Simulation summary

Q: What does DFT-PBEsol give for CsRhS2 [No. 71]?
A: The highest Γ-point phonon frequency of the simulation cell is 409.9 1/cm.

Task: estimate the DFT-PBEsol result for Ru2Ni [P-3m1].
Answer: ρ(300 K) 14.5 μΩ cm

Task: estimate the DFT (LDA) result for CTaTiZn [No. 160].
Answer: DOS within ~0.2 eV of EF 0.676 states/eV per atom and ⟨vF⟩ 3.038 10⁵ m/s

Task: estimate the OFR2 result for Ge3MgZn2 [No. 65].
Answer: DOS within ~0.2 eV of EF 0.361 states/eV per atom

Task: estimate the DFT-HSE06 result for BaCaGaPt [No. 160] (remark: doubtful).
Answer: ⟨vF⟩ 3.794 10⁵ m/s

Q: What does PBEsol+SOC give for O2SrV [No. 166] (remark: not the ground state)?
A: The DOS within ~0.2 eV of EF is 0.818 states/eV per atom, the maximum spin magnetic moment on a single atom is 2.394 μ_B and the largest absolute orbital contribution to an atom's magnetic moment is 0.050 μ_B.

Q: What does Stillinger-Weber (force field) give for ordered Hg0.125Zn0.875S0.75Se0.25 [No. 156] (remark: without LO-TO splitting)?
A: The highest Γ-point phonon frequency is 460 1/cm.

Q: What does rSCAN give for CuCd2GaTe4 [I-42m] (remark: doubtful: it includes the strain energy of another functional's geometry)?
A: The heat of formation is -0.43 eV atom⁻¹.

Task: estimate the DFT-r2SCAN result for CdClIMgO2Pb [No. 8].
Answer: wavenumber of the lowest-lying optical phonon at the Brillouin zone centre (negative if imaginary) 42.74 1/cm, average electronic part of the relative permittivity 4.521 and isotropically averaged refractive index n(λ → ∞) 2.126

Task: estimate the PET-OMAD-S (machine-learned potential) result for scandium trialuminide (ScAl3) [No. 166].
Answer: atomic volume 16.9 Å3/atom

Task: estimate the DFT-PBEsol result for Sr4Br3Cl5 [Pm] (+5.4% shear strain between [100] and [010]) (remark: without LO-TO splitting).
Answer: highest Γ-point phonon frequency 202 1/cm

Task: estimate the DFT-r2SCAN result for AgCu8 [No. 139] (biaxially strained by +0.8% in the (001) plane) (remark: doubtful: the k-mesh, or the interpolation on it, may be too coarse).
Answer: DOS within ~0.2 eV of EF 0.286 states/eV per atom